At the RPBE ΔSCF on r2SCAN+rVV10 geometries level, an O atom (bonded to C and Si, and to Mo of the surface; one of 2 alike) of intact adsorbed Si(OEt)4 on Mo(110) with half a monolayer of O adsorbed at three-fold hollows in a (2×1) pattern (adsorbate coverage of 0.89 per nm²) (remark: not checked against measurements; at best metastable, as a reacted form is lower) shows a core-level O 1s binding-energy shift (relative to O bonded to C and Si in gaseous Si(OEt)4, after adding the adsorbate-free surface's work function) of 0.16 eV.
At the r2SCAN+rVV10//rev-vdW-DF2 level, SiH2I2 on EtCp-covered Ni/Si-terminated NiSi(111) (1.9 EtCp per nm²) (A = 1.54 nm²) (remark: the same calculation in rev-vdW-DF2 missed its lab check on clean surfaces) shows an energy of adsorption (negative = exothermic) of -1.15 eV.